Computed values

DFT (PBEsol) predicts that antipolar orthorhombic (Pbca) Hf0.5Zr0.5O2 with Ga on 12.5% of the cation sites and compensating vacancies on 3.12% of the O sites (clamped to the polar phase's (111) plane at -2% biaxial strain, in its own lowest orientation, one quasi-random Hf14Zr14Ga4O62 cell) (remark: not checked against measurements; the monoclinic phase is strongly distorted) has an energy relative to the monoclinic film of 25.2 meV per formula unit.
r2SCAN ΔSCF gives the O vacancy complexed with a Ca-on-Ga substitution in beta-gallia (#12) (charge +1, on the Ga site with 4 O at 1.84 to 1.87 Å, the O site with 3 Ga at 1.84 to 1.94 Å and the Ga site with 6 O at 1.94 to 2.07 Å, atom: Ca with 5 O at 2.15 to 2.40 Å, part of the defect) (remark: such values missed their lab check, which had only other elements) a core-level Ca 2p binding-energy shift (relative to Ca on Ga's site at charge -1) of 1.80 eV, an initial-state part of the Ca 2p shift (relative to Ca on Ga's site at charge -1) of 1.87 eV and a final-state (screening) part of the Ca 2p shift (relative to Ca on Ga's site at charge -1) of -0.07 eV.
BEEF-vdW on rev-vdW-DF2 geometries gives an ordered monolayer of the phosphonic acid C18H39O3P (R-PO(OH)2 → RPO3* + H2, R = octadecyl) on pristine (111) facet of Rh (areal density 4.02 nm⁻², 1-molecule supercell) (remark: this kind of calculation missed its lab check; such changes were mostly too negative) a change in work function on coating of -0.86 eV.
r2SCAN+rVV10 gives the etch step (*Ge)(*Si)GeCl2 + H(g) → (*Ge)GeHCl2 + *Si• (H• breaking the Ge-Si back bond, from the Ge side; once the site has reacted with 1 Cl2) on Cl-covered Si0.5Ge0.5(100) surface (2×1, 1 Cl on each dimer atom) (at a site with one Ge that starts bonded to Cl at 2.18, Cl at 2.27, Si at 2.44 and Ge at 2.52 Å, whose 2.44 Å bond breaks, 1.22 nm² cell) (remark: includes the strain of a crowded layer; one random arrangement of the alloy) a zero-point correction to the activation barrier (from the adsorbed state) of 0.01 eV, a zero-point correction to the transition-state energy (relative to the separated reactants) of 0.04 eV, a zero-point correction to the adsorption energy before reaction of 0.03 eV and a zero-point correction to the reaction energy (from the separated reactants to the product) of 0.20 eV.